Formula & System & Functional & Remark & Result \\
\hline
solid Al(C12H28NSi2)2(Me) (C12H28NSi2 has SMILES CC(C)(C)C(=C[Si](C)(C)C)[N-][Si](C)(C)C) & molecular crystal, sp. gr. P21/c, Z(primitive) = 4 & rev-vdW-DF2 & - & mass density 1.054 g/cm3; unit cell dimension along the unique axis 20.083 Å \\
m-phase HfO$_2$ (P21/c), Mo dopant at 6.25% of cation sites, compensating cation vacancies at 3.12% of cation sites & fully relaxed, single Hf$_{29}$Mo$_2$O$_{64}$ SQS & r²SCAN+rVV10 & - & ρ 9.772 g/cm3; effective infrared-active mode frequency 341 1/cm \\
ZrO$_2$:Ca,Nb (3.12 and 6.25 cat%, respectively) in the monoclinic P21/c phase & fully relaxed, single Zr$_{29}$Nb$_2$CaO$_{64}$ SQS & r²SCAN+rVV10 & - & ρ 5.787 g/cm3; effective infrared-active mode frequency 342 1/cm \\
wurtzite Zn0.67Mg0.33O with Sr on 8.33% of the cation sites & stress-free, one quasi-random Zn28Mg16Sr4O48 cell & r²SCAN+rVV10 & - & ρ 4.707 g/cm3; effective polar phonon frequency perpendicular to the c axis 415 1/cm; effective polar phonon frequency parallel to c 375 1/cm \\
solid Nb(acac)(OMe)3Cl & molecular crystal, space group Pbca, 8 formula units per primitive cell & rev-vdW-DF2 & - & mass density 1.754 g/cm3; shortest cell axis length 12.298 Å; second largest of the lattice parameters a, b and c 12.879 Å; longest cell axis length 15.332 Å \\
Hf$_{0.5}$Zr$_{0.5}$O$_2$ (polar orthorhombic, Pca2_1) co-doped with La on 3.12% and Y on 3.12% of cation sites, with charge-compensating vacancies on 1.56% of the O sublattice & fully relaxed, single Hf$_{15}$Zr$_{15}$LaYO$_{63}$ SQS & r²SCAN+rVV10 & - & ρ 8.076 g/cm3; effective infrared-active mode frequency 300 1/cm \\
amorphous Ge2As3Se5 & - & r²SCAN+rVV10 & a learned potential made the glass & ρ 4.48 g/cm3 \\
tetragonal P42/nmc Hf$_{0.5}$Zr$_{0.5}$O$_2$ with Fe substituting 12.5% of the cation sites and charge-compensating vacancies on 3.12% of the O sites & fully relaxed, single Hf$_{14}$Zr$_{14}$Fe$_4$O$_{62}$ SQS & r²SCAN+rVV10 & the tetragonal cell is distorted, and is tetragonal only on average & ρ 7.849 g/cm3; effective infrared-active mode frequency 282 1/cm \\